First-principles data

According to r2SCAN + spin-orbit coupling, conduction electrons in tetragonal potassium hexachlorostannate has a Seebeck coefficient at 600 K (doping 1e+21 per cm³) of -41 μV/K.

At the DFT-r2SCAN level, CaScY [C2/m, monoclinic] shows a field gradient Vzz (Ca) of -1.18 ×10²¹ V/m², a field gradient's asymmetry (Ca) of 0.48, a quadrupole coupling size (Ca) of 1.16 MHz, a highest NQR line (Ca) of 0.244 MHz, a field gradient Vzz (Y) of -3.08 ×10²¹ V/m² and a field gradient's asymmetry (Y) of 0.04.

At the r2SCAN + spin-orbit coupling level, IrNiRh2 [C2/m, monoclinic] shows an orbital moments (spins along [−0.09 1 −0.61], Ni) of 0.038 μB, an orbital moments (spins along [−0.09 1 −0.61], Rh) of 0.000 μB, an orbital moments (spins along [−0.23 1 0.66], Ni) of 0.035 μB and an orbital moments (spins along [−0.23 1 0.66], Rh) of 0.005 μB.

According to DFT-r2SCAN, IrMgSn [P4/nmm, tetragonal] has a quadrupole coupling size (Ir) of 38.3 MHz and a highest NQR line (Ir) of 19.2 MHz.

According to GW (G0W0 from r2SCAN), B3 zinc oxide has a computed least direct gap of 2.97 eV, a computed band gap with spin-orbit coupling of 2.94 eV and a computed least direct gap with spin-orbit coupling of 2.94 eV. When it is measured, the band gap is 3.27 eV (zinc blende).

At the r2SCAN+rVV10 level, Au2SbSr2 [Immm, orthorhombic] shows a quadrupole coupling size (Au) of 496 MHz and a highest NQR line (Au) of 255 MHz.

According to HSE06 + spin-orbit coupling, electrons in Li2CeP2 [P-3m1] (remark: The electrons are so heavy that they may hop rather than move in bands, which the calculation assumes) has a Seebeck coefficient at 900 K (doping 1e+18 per cm³) of -112 μV/K, a Seebeck coefficient at 900 K (doping 1e+19 per cm³) of -678 μV/K, a Seebeck coefficient at 900 K (doping 1e+20 per cm³) of -494 μV/K and a Seebeck coefficient at 900 K (doping 1e+21 per cm³) of -297 μV/K.

According to DFT-r2SCAN, AgCuF6Ir [P4_2nm, tetragonal] has a field gradient Vzz (Ag) of 1.99 ×10²¹ V/m².

At the DFT-HSE06 level, Ba3V2O3S4 [P63] shows a computed least direct gap of 2.13 eV.

According to r2SCAN+U, CoMnP2O7 [P1] has a rms displacement at 298 K (P, a) of 0.064 Å, a rms displacement at 298 K (P, b) of 0.068 Å, a rms displacement at 298 K (P, c) of 0.069 Å, a rms displacement at 298 K (O, a) of 0.096 Å, a rms displacement at 298 K (O, b) of 0.097 Å and a rms displacement at 298 K (O, c) of 0.098 Å.

At the DFT-r2SCAN level, the 197Au Mössbauer resonance in Au2Cs6ORb2 [C2/m, monoclinic] shows a quadrupole splitting (Au) of -0.59 mm/s, a field gradient Vzz (Au) of -5.54 ×10²¹ V/m² and a field gradient's asymmetry (Au) of 0.09.

At the HSE06 + spin-orbit coupling level, CaBe2As2 [P-3m1] shows a undoped Seebeck coefficient (600 K) of 9 μV/K.

According to r2SCAN + spin-orbit coupling, Fe3NiPt12 [P4/mmm] has a magnetic anisotropy constant of -1.45 MJ/m³ and a magnetic anisotropy energy of -0.53 meV per magnetic atom.

According to r2SCAN + spin-orbit coupling, STe2Ti2 [P2_1/m, monoclinic] has a magnetic anisotropy constant of 0.046 MJ/m³ and a magnetic anisotropy energy of 0.017 meV per magnetic atom.

At the r2SCAN + spin-orbit coupling level, holes in In4Sb2S9 [P-3c1] (remark: The undoped crystal's own electrons and holes change the coefficient by 10 μV/K or more up to 10¹⁸ per cm³ at 900 K, and the second set's often at heavier doping and lower temperature too. Those values hang on the gap, and on giving electrons and holes the same relaxation time. r2SCAN usually makes a gap too narrow. HSE06 gives these bands a gap of 1.43 eV) shows a Seebeck coefficient at 600 K (doping 1e+18 per cm³) of 707 μV/K, a Seebeck coefficient at 600 K (doping 1e+19 per cm³) of 509 μV/K, a Seebeck coefficient at 600 K (doping 1e+20 per cm³) of 310 μV/K and a Seebeck coefficient at 600 K (doping 1e+21 per cm³) of 103 μV/K.

At the DFT-r2SCAN level, the 197Au Mössbauer spectrum of La5Au2Ge2 [Cmce] shows a quadrupole splitting (Au) of -0.47 mm/s, a field gradient Vzz (Au) of -4.41 ×10²¹ V/m² and a field gradient's asymmetry (Au) of 0.09.

According to r2SCAN+rVV10, Te (tellurium) [Pnnm, orthorhombic] has a daylight through a 10 nm film of 19 %.

At the DFT-r2SCAN level, Cs2RbHgH5 [I4/mcm] shows a field gradient Vzz (Hg) of -3.82 ×10²¹ V/m², a field gradient's asymmetry (Hg) of 0.00, a quadrupole coupling size (Hg) of 35.8 MHz and a highest NQR line (Hg) of 17.9 MHz.

At the G0W0 from r2SCAN, plus r2SCAN's shift by spin-orbit coupling level, Se5Th2 [Pbcn, orthorhombic] (structure from r2SCAN relaxation) shows a computed band gap of 1.4 eV.

At the r2SCAN+rVV10 with HSE06 band edges level, GeBi2Te4 on Cu2WS4 shows an electron barrier from the lower sheet into the upper of -0.945 eV.

At the r2SCAN + spin-orbit coupling level, Fe3Pd2Pt [Cmmm, orthorhombic] shows an orbital moments (spins along c, Pd) of 0.020 μB, an orbital moments (spins along c, Pt) of 0.109 μB, an orbital moments (spins along b, Pd) of 0.029 μB and an orbital moments (spins along b, Pt) of 0.098 μB.

According to DFT-r2SCAN, AuGeSc [P-62m, hexagonal] has a quadrupole coupling size (Au) of 123 MHz and a highest NQR line (Au) of 66.5 MHz.

At the r2SCAN with HSE06 band edges level, Sc at the Mg position (Sc_Mg) in beta-magnesium pyrophosphate (growth conditions giving the lowest defect formation energy) shows a formation energy with Fermi level in mid gap of 0.61 eV.

At the DFT-r2SCAN level, the 193Ir Mössbauer resonance in Ir2Mg2Si [C2/c, monoclinic] shows a quadrupole splitting (Ir) of -5.55 mm/s, a field gradient Vzz (Ir) of -35.6 ×10²¹ V/m² and a field gradient's asymmetry (Ir) of 0.27.